DFT results

Crystal & Symmetry & Case & Theory & Result \\
\hline
TiNbCN & R3m & Zr dopant on a Ti site (ZrTi), 1 of 7 replaced & r²SCAN & density of states within about 0.4 eV of the Fermi level 0.320 states/eV per atom \\
CaCo$_{2}$P$_{2}$ & I4/mmm & neutral P-on-Co antisite defect (PCo), periodic cell with 25 atoms & LDA & density of states within about 0.4 eV of the Fermi level 0.646 states/eV per atom; spin polarisation near the Fermi level -2.65 %; largest spin moment on one atom 0.547 μB \\